Computed values

crystal & case & theory & remark & energy change on moving the solute from a substitutional site in bulk NiAl to the most stable segregation site [eV] \\
\hline
Ti substituting for Al at the Σ5 (210)[001] symmetric tilt grain boundary in NiAl with the CsCl structure & one impurity atom per 0.73 nm² & PBEsol & not checked against measurements & -0.56 \\